First-principles data

CCSD(T) (PySCF, jul-cc-pV(D+d)Z) run on SnCl2 insertion step at the H3Sn–OH bond finished: binding energy of the complex = 97.13 kJ/mol, insertion barrier = 25.27 kJ/mol, reaction energy = -33.92 kJ/mol
ωB97M-V (Psi4) run on the insertion of CF(OH) into H3Si-NH2 finished: binding energy of the complex = -60.57 kJ/mol, insertion barrier = 51.03 kJ/mol, reaction energy = -120.41 kJ/mol
ωB97M-V (Psi4, def2-TZVPD) run on insertion of SnHF into the H3Si–I bond finished: binding energy of the complex = 42.48 kJ/mol, reaction energy = -77.32 kJ/mol
CCSD(T) at the basis limit run on SiH(OH) insertion step at the H3Si–SH bond finished: binding energy of the complex = 26.01 kJ/mol, insertion barrier = 12.04 kJ/mol, reaction energy = -187.83 kJ/mol